When the etch step *CuI + *I → CuI2(g) (the Cu is an adatom, and takes I from the terrace) on Cu(100) with 3.9×10¹⁴ I/cm² on its terrace (surface area of 1.01 nm² per cell) is calculated with rev-vdW-DF2//r2SCAN+rVV10 (remark: not checked against measurements), the activation energy is 0.01 eV and the backward barrier from the adsorbed product state is 0.03 eV.
When TaBe3 [R-3m, No. 166] (r2SCAN-relaxed structure) is calculated with r2SCAN+SOC + Boltzmann transport with a constant relaxation time (remark: the same calculation in r2SCAN missed its lab check on Hall coefficients for a constant mean free path; the mean Hall coefficient's sign depends on the scattering that is assumed), the ordinary Hall coefficient R0 at 295 K in a weak field parallel to a (negative for electron-like carriers) is 2.35 ×10⁻¹⁰ m³/C, the 295 K low-field ordinary Hall coefficient (B along c, electrons negative, holes positive) is -2.21 ×10⁻¹⁰ m³/C and the ordinary Hall coefficient R0 in the weak-field limit at 295 K, averaged over directions (negative for electron-like carriers) is 0.828 ×10⁻¹⁰ m³/C.
We ran RPBE ΔSCF on r2SCAN+rVV10 geometries on a Mo atom (bonded to 5 C and O, and to O of the surface) of intact adsorbed Mo(CO)6 on 0.25 ML O(fcc)/Ir(111)-(2×2) (θ = 0.98 nm⁻²) (remark: its lab check passed, but had no case like this; partly dissociated, with a bond stretched by over 18%; its calibration, in a metal, may not carry over; at best metastable, as a reacted form is lower; a bond of the surface opens; less sure for a transition metal in a compound) and found that its Mo 3d5/2 XPS peak position on a Fermi-referenced binding-energy scale calibrated with one measured line is 228.12 eV.
We ran DFT-r2SCAN on Ti4P3 [I-43d, No. 220] (r2SCAN-relaxed structure) and found that its vF (Fermi-surface average) is 3.07 ×10⁵ m/s.
When the reaction CCHCHCHCCC* → CCCHCHCCC* + H* on Mo(110) is calculated with optB88-vdW//rev-vdW-DF2 (remark: not checked against measurements), the reaction energy E_rxn, non-interacting separate adsorbates is -0.48 eV.
We ran ωB97X-D3(BJ) on gaseous RuF2(OH) (name: difluoro(hydroxo)ruthenium) and found that its zero-point energy is 0.468 eV, its lowest harmonic vibrational frequency is 151 cm⁻¹ and its highest harmonic frequency ω_max is 3837 cm⁻¹.
When an In atom (with a share of the trapped electrons; neighbours O at 2.21, 2.21, 2.24 and 2.29 Å; nearest metal In at 3.14 Å; 1.76 Å from the defect) at an O vacancy (charge 0; the missing O was bonded to 3 In; nearest metals In at 1.8 Å, In at 1.9 Å, In at 2.3 Å, Ga at 3.2 Å and Zn at 3.6 Å) in a-InGaZnO4 (low density, 4.75 g/cc) is calculated with HSE06 on r2SCAN geometries (remark: such values missed their lab check, which had only other elements; a learned potential made the glass), the ¹¹⁵In quadrupolar coupling constant C_Q is -123 MHz and the electric field gradient asymmetry parameter is 0.34.
When SiO2 [P3121, No. 152] (α-quartz phase, sheared on the (01-11) plane in the [2-1-10] direction, remaining stresses relaxed to zero) is calculated with RPBE (remark: the same calculation in r2SCAN missed its lab check; the indices depend on the axes' setting, which may be turned 180° about c from the usual one), the ideal shear strength (first maximum of the true stress) is 14.6 GPa.
When the gas-phase dissociative ionization e⁻ + SiH3(hfac) → SiH3⁺ + hfac + 2 e⁻ (hfac: hexafluoroacetylacetonato) is calculated with r2SCAN-D4//ωB97X-D3(BJ) (remark: not checked against measurements), the thermodynamic energy threshold E_thr at 0 K is 12.20 eV.
We ran r2SCAN+rVV10 on a free-standing (-111) slab of monoclinic (P21/c) Hf0.5Zr0.5O2 with 6 cation layers (Hf and Zr in alternate planes, bare, doped with 1 Si for Hf per 44 Å² cell, dopants in the middle layers) (remark: not checked against measurements) and found that its silicon doping energy ΔE for film + SiO2 (α-cristobalite) → doped film + HfO2 (monoclinic) is 2.104 eV per Si and its magnitude of the change in the vacuum-level step ΔE_vac due to doping is 0.44 eV.
When PH2(ads) → PH(ads) + H(ads) on Si-terminated IrSi(011) (axes b < a < c) is calculated with rev-vdW-DF2 (remark: this method missed its lab check), the reaction barrier measured from the adsorbed reactant is 0.59 eV.
We ran DFT-r2SCAN on a Zn atom (bonded to 3 O; to 4 O without the defect; 2.67 Å from the defect) at an O vacancy holding one H (charge +1; as H on metal; the missing O was bonded to 2 Ga and 2 Zn; nearest metals Ga at 1.8 Å, Zn at 2.0 Å, Ga at 2.5 Å, Zn at 2.7 Å and Zn at 2.9 Å) in amorphous ternary oxide containing gallium and zinc in a mole ratio of 1 to 1 (remark: not checked against measurements; a learned potential made the glass; without the cell's charged background, about 0.2 eV higher per unit of positive charge; with the core hole its sign may differ) and found that its ΔEB(Zn 1s, initial state) with respect to the pristine-film Zn average is 0.72 eV and its initial-state contribution to the Zn 1s binding energy shift, referenced to the same atom with no defect present is 0.36 eV.
We ran CCSD(T)//ωB97X-D3(BJ) on the electron-induced loss of a singly charged fluorine cation from gas-phase SF5 leaving neutral SF4 and 2 free electrons (remark: not checked against measurements) and found that its thermodynamic energy threshold E_thr at 0 K is 18.93 eV.
We ran DFT-PBEsol on Bi-doped tetragonal (P42/nmc) ZrO2 with Bi on 18.8% of cation sites and compensating vacancies on 4.69% of O sites (fully relaxed, single Zr26Bi6O61 SQS) (remark: not checked against measurements) and found that its shortest axis of the pseudocubic unit cell is 5.155 Å, its intermediate axis length of the pseudocubic unit cell is 5.162 Å and its longest edge of the pseudocubic cell is 5.214 Å.
We ran ωB97M-V//PBE0-D3(BJ) on the gas-phase reaction BH2(NiPr2) → BH + HNiPr2 (remark: not checked against measurements; the saddle lies below the separated products; the program warned about an electronic state) and found that its Δ‡H at 298 K (one step) is 434.8 kJ mol⁻¹, its Δ‡G (one step, 298 K, 1 bar) is 434 kJ mol⁻¹, its Δ‡G (one step, 500 K, 1 bar) is 433 kJ mol⁻¹ and its Δ‡G (one step, 700 K, 1 bar) is 433 kJ mol⁻¹.
When an In atom (bonded to 5 O; 3.20 Å from the defect) at interstitial H (charge -1; as H on metal; nearest metals Ga at 1.6 Å, Ga at 2.0 Å, Ga at 2.8 Å, In at 3.2 Å and In at 3.2 Å) in amorphous ternary oxide containing indium and gallium in a mole ratio of 1 to 1 is calculated with DFT-r2SCAN (remark: not checked against measurements; a learned potential made the glass; usually not the lowest form at this charge; without the cell's charged background, about 0.2 eV higher per unit of positive charge; with the core hole its sign may differ), the ΔEB(In 1s, initial state) with respect to the pristine-film In average is 0.58 eV and the initial-state contribution to the In 1s binding energy shift, referenced to the same atom with no defect present is -0.06 eV.